Computed values

## V_Si near the 4H-SiC/SiO2 interface, SiO2 on both polar faces, 0.7 Å into the 4H-SiC from interface 1, the Si face, (0001), of 4H-SiC against SiO2, at a site bonded to 3 C + 1 O
HSE06 hybrid DFT results
remark: one site in one model; a metastable level; the defect moves or rebonds away from this site; includes a wider rearrangement of the stack; not converged with the cell's size; this method missed its lab check
defect level (+1/-2) above EV of 4H-SiC: 2.27 eV